First-principles data

Compound	Space group	Theory	Calculated Eg^dir [eV]	observed
BaO (barium monoxide)	F-43m, #216	DD-r2SCANH	5.991	BaO (NaCl type, Fm-3m): smallest direct gap 3.98 eV (single crystal, 2 K, direct gap at X point)